DFT results

Crystal & Space group & Case & Functional & Remark & Result \\
\hline
GaB₃SbAs₃ & Ima2, #46 & - & PBE & doubtful: it includes the strain energy of another functional's geometry & formation energy 0.21 eV per atom \\
fluorite-type Al₂Cu & Fm3̄m, #225 & +3% biaxial strain in the (001) plane, other dimensions held & EAM (force field) & without LO-TO splitting & highest zone-center phonon frequency 290 cm⁻¹ \\
ZrSiC₂ & R3m, #160 & at 7.5 GPa & PBEsol & doubtful & mean electron effective mass 0.71 electron masses \\
MgReAs₂ & R3m, #160 & - & PBE & - & theoretical band gap 0.00 eV \\